## clean C54-TiSi₂(001), surface Ti atom (bonded to 8 Si, and to N of the adsorbate; 0.1 Å below the adsorbate-free surface's top heavy atom) beside reacted NO (split into N (on Si and Ti) and O (on Si and Ti)), surface coverage 0.64 nm⁻²
r²SCAN ΔSCF on r²SCAN+rVV10 geometries results
remark: its lab check passed, but had no case like this; the thin slab distorts; the surface is metastable, as it has a lower form; other products may be lower
ΔBE(Ti 2p3/2) vs. the substrate peak: 0.43 eV
Ti 2p3/2 CLS in the initial-state approximation, relative to the substrate peak: 0.76 eV
relaxation contribution to the Ti 2p3/2 chemical shift with respect to the substrate peak: -0.33 eV

## TiN(111) slab capped by a complete O plane in place of the next N plane, with one O–H bond per three capping O atoms, surface Ti atom (bonded to 2 O and 3 N, and to O of the adsorbate; 1.1 Å below the adsorbate-free surface's top heavy atom; one of 3 alike) beside reacted OH (split into O (on Ti) and H2O (with OH from the slab, with no bond to the surface)), surface coverage 1.08 nm⁻²
RPBE ΔSCF on r²SCAN+rVV10 geometries results
remark: its lab check passed, but had no case like this; an idealized termination; other products may be lower
ΔBE(Ti 2p3/2) vs. the substrate peak: 0.57 eV